Calculated properties

Crystal  Symmetry  Case  Method  Remark  Formation energy [eV]
YAlSi  P31m  O_{i}^{0}, supercell size: 27 atoms, reference: pure elements  LDA  doubtful: it includes the strain energy of another functional's geometry  -4.19
SrPtPoO6  P312  Po_{i}^{0}, supercell size: 27 atoms, reference: pure elements  HSE06  -  2.78
ordered Mg0.25Zn0.75S0.5Te0.5  Pm  V_{Te}^{0} (next to 1 Mg and 3 Zn), supercell size: 32 atoms, reference: pure elements  PET-MAD-S 1.6 (machine-learned potential)  -  2.73
SrFe2PAs  I4mm  V_{Fe}^{0}, supercell size: 25 atoms, reference: pure elements  MS-B86bl  doubtful: it includes the strain energy of another functional's geometry  0.88
ordered W0.75Mo0.25S0.5Se1.5  P-6m2  Mo_{i}^{0}, supercell size: 36 atoms, reference: pure elements  PBEsol  doubtful: it includes the strain energy of another functional's geometry  3.09
InAl5P2As4  P1  Al_{As}^{0} (site 1 of 4), supercell size: 24 atoms, reference: pure elements  r2SCAN  -  4.01
TiTaGe  P31m  neutral Ti vacancy, 27-atom cell, from the pure elements  HSE06  doubtful: it includes the strain energy of another functional's geometry  1.28
SnSi2  P2/m  Sn_{i}^{0}, Si-rich case, periodic cell with 24 atoms  vdW-DF3-opt1  doubtful: it includes the strain energy of another functional's geometry  1.66